Simulation summary

1. H₂_ad → 2 H_ad on Ru(0001) with a preadsorbed I layer of 5.9 atoms nm⁻², in-plane cell area 1.02 nm²: harmonic transition-state theory on r²SCAN+rVV10//rev-vdW-DF2 (remark: the same calculation in rev-vdW-DF2 missed its lab check on clean surfaces' barriers) log10 of the forward rate constant in s⁻¹ (200 °C) 13.0, log10 of the forward rate constant in s⁻¹ (300 °C) 13.1, log10 of the forward rate constant in s⁻¹ (400 °C) 13.1, log10 of the backward rate constant in s⁻¹ (300 °C, per site at unit coverages) 11.6, log10 of the reaction probability per collision from the gas (300 °C, if the layer doesn't block it) 0.0
2. Ta(HCl)(NH)Cl₄(ads) → Ta(NH)Cl₄(ads) + HCl(ads) on ε-TaN(10-11) (N termination): harmonic transition-state theory on optB88-vdW//rev-vdW-DF2 (remark: the same calculation in rev-vdW-DF2 missed its lab check on barriers; a lower path, on which other bonds change too, may exist; a reactant or product has no intact minimum; further bonds break past the saddle) log10 of the forward rate constant in s⁻¹ (200 °C) 5.5, log10 of the forward rate constant in s⁻¹ (300 °C) 6.8, log10 of the forward rate constant in s⁻¹ (400 °C) 7.7